Calculations on P substituting for S (4-fold site) in MgTa2S4 in Imm2 (1 in 20) with GGA-PBEsol yield a substitution energy of 1.53 eV. Calculations on the Y_Te defect in beta-tellurium(VI) oxide (1 in 8) with GGA-PBEsol yield a substitution energy of -1.11 eV. Calculations on As substituting for Te (site 1 of 2) in InSbTe2 in R3m (1 in 14) with MS1 (remark: doubtful) yield a substitution energy of 0.38 eV. With rMS-RPBEl, we obtain for the Ni_Cu defect in AuCuIn in I4mm (1 in 9) (remark: doubtful: it includes the strain energy of another functional's geometry) a substitution energy of 0.05 eV. With r²SCAN, we obtain for the Se_Cl defect in Ba2AuO2Cl in R-3m (1 in 7) a substitution energy of 2.92 eV. Calculations on the P_Se defect (site 1 of 5) in ordered CdSe0.625Te0.375 in Pm (1 in 10) with DFT-LDA (remark: doubtful: it includes the strain energy of another functional's geometry) yield a substitution energy of 1.81 eV. Calculations on the Sb_As defect (site 3 of 3) in Y2CoNi3As4 in C222 (1 in 12) with r2SCAN+rVV10 (remark: doubtful: it includes the strain energy of another functional's geometry) yield a substitution energy of 0.68 eV. Calculations on the P_N defect in Ti6CN2 in P42/mnm (1 in 8) with MACE-MPA-0 (machine-learned potential) yield a substitution energy of 2.65 eV. Calculations on P substituting for S (site 3 of 5) in Sn4PtS10 in P-3m1 (1 in 30) with r2SCAN+D3(BJ) yield a substitution energy of 2.47 eV. With PET-OMAD-S (machine-learned potential), we obtain for the Rh_Ti defect in titanium mononitride (1 in 16) a substitution energy of 5.84 eV. Calculations on the Ni_Zn defect in ordered Mg1.5Zn0.5ScAu in P-4m2 (1 in 4) with rVV10 yield a substitution energy of 0.14 eV. Calculations on the Bi_W defect in ZnWN2 in P63mc (1 in 8) with SG4 (remark: doubtful: it includes the strain energy of another functional's geometry) yield a substitution energy of 8.25 eV. With r2SCAN+D3(BJ), we obtain for Au substituting for Si in BaSi2 in P4332 (1 in 16) (remark: doubtful: it includes the strain energy of another functional's geometry) a substitution energy of -0.87 eV. With r2SCAN+rVV10, we obtain for the Sc_Ti defect (site 1 of 2) in NbTi2Si3C6 in P3m1 (1 in 6) a substitution energy of 0.34 eV. Calculations on the Br_Te defect (8-fold site) in Ni6SbTe2 in I4mm (1 in 8) with GGA-PBEsol yield a substitution energy of 1.28 eV. With GGA-PBEsol, we obtain for Zn substituting for In in Au4InSn2 in Pbam (1 in 4) a substitution energy of 0.29 eV. Calculations on the In_Zr defect in Rb2ZrCl4Br2 in C2/m (1 in 4) with AM05 (remark: doubtful: it includes the strain energy of another functional's geometry) yield a substitution energy of 5.48 eV. Calculations on the Ta_Nb defect in ZrNbRuC in P-6m2 (1 in 8) with optB88-vdW (remark: doubtful: it includes the strain energy of another functional's geometry) yield a substitution energy of -0.25 eV. With HSE, we obtain for the Se_O defect (4-fold site) in lead tetroxide in Pbam (1 in 16) a substitution energy of 1.79 eV. Calculations on the As_Si defect (site 4 of 4) in Co5Ni3Si4 in Pm (1 in 8) with r²SCAN yield a substitution energy of 1.12 eV. Calculations on Pb substituting for Al (5-fold site) in Ba2MgAl3Ge4 in C222 (1 in 9) with HSE yield a substitution energy of 0.93 eV. Calculations on the Ge_In defect in ordered CuIn0.5Al0.5Te2 in I-4 (1 in 5) with r2SCAN+D3(BJ)-ATM (remark: doubtful: it includes the strain energy of another functional's geometry) yield a substitution energy of 1.58 eV. With TM, we obtain for the Co_P defect in Mg2PN3 in Cmc21 (1 in 6) (remark: doubtful: it includes the strain energy of another functional's geometry) a substitution energy of 5.14 eV. With r²SCAN, we obtain for the Hf_Zr defect in ZrCu5 in P6/mmm (1 in 6) a substitution energy of 0.19 eV. Calculations on Fe substituting for V in tetragonal LaVO4 in I41/amd (1 in 6) with HSE (remark: doubtful: two programs disagree under PBEsol) yield a substitution energy of 6.75 eV. With SCAN+rVV10, we obtain for the Ge_P defect in ordered GaP0.5Sb0.5 in I-42d (1 in 10) (remark: doubtful: it includes the strain energy of another functional's geometry) a substitution energy of 1.21 eV. Calculations on the Zr_W defect in WRh3 in P63/mmc (1 in 6) with GGA-PBEsol yield a substitution energy of -1.71 eV. With r²SCAN, we obtain for the In_Bi defect in Pt2BiSe3 in R-3m (1 in 4) (remark: doubtful: it includes the strain energy of another functional's geometry) a substitution energy of -0.71 eV. Calculations on the Ru_Fe defect (next to 4 Fe and 8 Ni) in Fe5Ni4 in I4/mmm (1 in 15) with r²SCAN yield a substitution energy of 0.32 eV. Calculations on the Sn_Mg defect (13-fold site) in Mg6PtGa2 in P31m (1 in 36) with GGA-PBEsol (remark: doubtful) yield a substitution energy of 0.09 eV. Calculations on S substituting for O (next to 1 Al) in Ca3Al2O6 in I4/mmm (1 in 30) with GGA-PBEsol yield a substitution energy of 3.21 eV. With r2SCAN+D4, we obtain for the Cd_Al defect (3-fold site) in Ga2AlN2As in P3m1 (1 in 6) a substitution energy of 0.69 eV.